{"compound": "CaLa4N4", "space_group": "I4/m", "system": "(001) surface, 10.5 Å film", "method": "HSE", "density of states within about 0.2 eV of the Fermi level [states/eV per atom]": 0.194}
{"compound": "Cd2OS(110) surface", "space_group": "Cmc2_1, #36", "system": "d_slab = 10.5 Å", "method": "r²SCAN", "remark": "doubtful: the cells may differ in a second way, such as a distortion that only some of them made, so their differences needn't come from the stated change", "electron affinity [eV]": 4.81}
{"compound": "YNi4Sb2(100) surface", "space_group": "P4_2/mnm, #136", "system": "d_slab = 7.4 Å", "method": "HSE", "computed band gap [eV]": 0.00}
{"compound": "BaHfS3", "space_group": "Cmmm", "system": "Se substituting for S (6-fold site), 1 in 18", "method": "r²SCAN", "lattice constant a [Å]": 6.953, "lattice constant b [Å]": 14.69, "lattice constant c [Å]": 4.964, "mean distance from the doped site to its 2 nearest neighbours [Å]": 2.697, "change in volume per atom [%]": 1.109}
{"compound": "TaNb6C3N4", "space_group": "Cm, #8", "system": "neutral antisite Ta on the Nb sublattice (Ta_Nb) (site 6 of 6), 42-atom cell, μ_i = μ_i(pure element)", "method": "vdW-DF", "remark": "doubtful: it includes the strain energy of another functional's geometry", "defect formation energy [eV]": -0.08}
{"compound": "Cu2O", "space_group": "P43212", "system": "(101) surface, 3.5 Å film", "method": "HSE", "work function [eV]": 5.25, "experiment": "Cu2O (Pn-3m): work function = 5.15 eV (photoemission)"}
{"compound": "Cu2CdGeS3Te", "space_group": "Cm, #8", "system": "substitutional P impurity at the S site (P_S) (site 1 of 2), 1-in-12 replacement", "method": "vdW-DF2", "remark": "doubtful: it includes the strain energy of another functional's geometry", "substitution energy [eV]": 1.06}
{"compound": "SnSi8C(11-20) surface", "space_group": "R3m, #160", "system": "d_slab = 7.5 Å", "method": "GGA-PBEsol", "mean distance to the nearest neighbour [Å]": 2.209, "distance between the film's outermost nuclei [Å]": 7.350, "shortest distance between two atoms [Å]": 1.806}